Computed values

## Pt2AgSe3 (P-3m1)
r²SCAN+rVV10, averaged at 300 K results
⟨m_h*⟩: 0.85 m_e